Simulation summary

amorphous indium-gallium oxide (3:1 In:Ga), O atom (bonded to 3 In; 3.45 Å from the defect) at an O vacancy holding one H (charge -1; as H on metal; the missing O was bonded to 3 In and 1 Ga; nearest metals In at 1.9 Å, In at 2.0 Å, Ga at 2.1 Å, In at 2.7 Å and Ga at 3.7 Å) | HSE06 on r2SCAN geometries (remark: such values missed their lab check; a learned potential made the glass; it may ionize in a larger cell; metals trap two of the electrons, and in HSE06 such forms are almost never as stable as charge +1; the sign means little, as η is near 1) | ¹⁷O quadrupolar coupling constant C_Q: -2.97 MHz
a free-standing (111) film of 6 cation layers cut from polar orthorhombic (Pca21) HfO2, polar axis c, with 1 × (OH⁻ added on the positive face and H⁺ added on the negative face), doped with 2 Gd for Hf and 1 O vacancy per 45 Å² cell, dopants in the middle layers | r2SCAN+rVV10 (remark: not checked against measurements; the doped film is only metastable) | energy of solution of bixbyite Gd2O3 with formation of monoclinic HfO2: 0.307 eV per Gd